DFT results

[r2SCAN + a Boltzmann size-effect model] MoPt2-type WPt2, monocrystalline with (010) top facet, current flow along [100], zero surface specularity (remark: not checked against measurements; its bulk resistivity comes from a calculation that missed its lab check): thin-film resistivity at 295 K (5 nm thick) = 13.2 μΩ cm, thin-film resistivity at 295 K (10 nm thick) = 11.0 μΩ cm, thin-film resistivity at 295 K (20 nm thick) = 9.88 μΩ cm
[r2SCAN + a Boltzmann size-effect model] Nb3B4 in No. 71, monocrystalline with (100) top facet, current flow along [010], zero surface specularity (remark: not checked against measurements; its bulk resistivity comes from a calculation that missed its lab check): thin-film resistivity at 295 K (5 nm thick) = 25.2 μΩ cm, thin-film resistivity at 295 K (10 nm thick) = 17.8 μΩ cm, thin-film resistivity at 295 K (20 nm thick) = 13.8 μΩ cm